PdPt₂Ni₁₂ (C2/m) / GGA-PBEsol (remark: doubtful: it includes the strain energy of another functional's geometry) / excess enthalpy over a mechanical mixture of R3̄m PdNi₄ and R3̄m PtNi₄ -2.475 meV atom⁻¹